Computed values

zincblende aluminum arsenide (F-43m, no. 216), (110) facet, slab thickness = 12.1 Å; WC; theoretical smallest direct gap: 1.538 eV; vs observed: bulk AlAs (zincblende, F-43m): smallest direct gap = 2.95 eV (300 K)
ScCoTiSi2 (C2/m, no. 12), Fe_Co center, substituted fraction x = 1/6; PET-OMat-S (machine-learned potential); substitution energy: 0.33 eV
Cs5AuAs2 (R-3m, no. 166); HSE12; theoretical smallest direct gap: 1.970 eV
Pd2AuSn4 (R-3m), (10-11) surface, 3.7 Å film; r²SCAN+SOC; work function: 4.36 eV
ordered Hf0.5Zr0.5Au5Ag2 (Cmmm, no. 65); vdW-DF-cx (remark: doubtful: it includes the strain energy of another functional's geometry); energy of mixing from ZrAu5Ag2 and HfAu5Ag2 in the I4/mmm structure: -0.198 meV/atom
HCrO2 (Pc, no. 7); GGA-PBEsol; largest spin moment on one atom: 2.393 μB
MoPtNi2 (Pnma, no. 62); BEEF-vdW; density of states within about 0.4 eV of the Fermi level: 0.812 states/eV per atom
MoCo2Al (Fm-3m, no. 225), (110) facet, slab thickness = 10.3 Å; GGA-PBEsol; surface energy: 2.21 J/m2
ordered Ga0.75Al0.25P0.25As0.75 (Pc, no. 7), Be_Al center, substituted fraction x = 1/4; HSE; theoretical widest gap near the Fermi level: 0.388 eV; theoretical gap between filled and empty levels: 0.000 eV
Ti8Ta (I4/mmm, no. 139), (100) facet, slab thickness = 8.7 Å; r²SCAN; mean distance to the nearest neighbour: 2.808 Å; distance between the film's outermost nuclei: 7.106 Å; shortest distance between two atoms: 2.762 Å
CoPd4Ni3 (P3m1); PET-OMat-S (machine-learned potential) (remark: without LO-TO splitting); highest zone-center phonon frequency: 276 cm-1
A15 Ti3Ir (Pm-3n, no. 223), Zn_Ti center, 8.33% Zn doping; HSE; density of states within about 0.4 eV of the Fermi level: 0.774 states/eV per atom